Y₃ScAl₂N₆ in C2/m | HSE | bulk modulus: 169 GPa